MACE-MPA-0 (machine-learned potential) gives Ba₂IrCuO₆ in I4/m (+2% biaxial strain in the (100) plane) an energy relative to the unstrained cell of 4.818 meV/atom and a mean in-plane stress, positive in tension of 2.656 GPa.
DFT-PBEsol predicts that Mg₂MoN₃ in C2/c has a lowest optical phonon at the zone centre (negative if imaginary) of -123.8 cm⁻¹.